- Fe2IrAg4Au5 [P4/mmm, No. 123]: r2SCAN bulk modulus 143 GPa